| crystal | symmetry | case | observed | method | remark | electron affinity [eV] |
|---|---|---|---|---|---|---|
| yttrium oxide (Y2O3) | - | (100) surface slab, approximately 11 Å thick, with S on the outermost O sites | - | PBEsol | - | 3.2 |
| zinc-blende GaSb | F-43m | (110) surface, 8.8 Å film | electron affinity = 4.06 eV (single crystal, (110) face, photoelectric threshold minus gap) | PBE | - | 4.0 |
| monoclinic MoWS2Se2 | Cm, monoclinic | 2D form, 2 ML | - | LDA | doubtful | 4.4 |
| β-germanium nitride(0001) surface | - | slab thickness = 4.7 Å | - | LDA | - | 6.1 |